Calculated properties

Within transition-state theory on HSE06-D3(BJ)//r²SCAN+rVV10, the reaction O-GaCl2* + H2O → O-GaCl(OH)* + HCl (co-reactant's ligand exchange; following O-H* + GaCl3 → O-GaCl2* + HCl; the grafted Ga is bonded to one O and one OH of the surface) on hydroxylated bixbyite In2O3(111), with 3.4 bridging OH per nm² (1.78 nm² cell) (remark: r2SCAN+rVV10 missed its lab check on barriers; a lower path may exist; the barrier may be largely the molecule's release from another site; the products lie above the transition state) is found to have a lg(k/s⁻¹), adsorbed state → TS, at 400 °C of 4.3. Within transition-state theory on RPBE//r²SCAN+rVV10, the reaction AlCl2* → AlCl* + Cl* (decomposition of an adsorbed fragment; the group's Cl moves to a surface Si atom that is three or more bonds from its site) at neighbouring atoms of two dimers in one row (Si-AlCl2 and Si-Cl) on Si(001)-(2×1) reconstructed surface with no other adsorbates (computational cell spanning 2.36 nm^2) (remark: r2SCAN+rVV10 missed its lab check on barriers; a higher saddle may lie on the way; the surface rearranged as it relaxed) is found to have a log₁₀(k/s⁻¹) for barrier crossing at 400 °C of 10.9, a log₁₀(k/s⁻¹) for barrier crossing at 600 °C of 11.2, a log₁₀(k/s⁻¹) for barrier crossing at 800 °C of 11.3 and a log₁₀(k/s⁻¹) for barrier crossing at 1000 °C of 11.4.